First-principles data

Within GGA-PBEsol, layered-hexagonal AlN (constrained flat) with O at a 6.25% anion-site fraction and cation vacancies at a 2.08% cation-site fraction for charge balance (clamped to the wurtzite phase's (0001) plane at 0% biaxial strain, Al47N45O3 cell) (remark: not checked against measurements) is found to have a relative energy (wurtzite film = 0) of 365.5 meV per formula unit.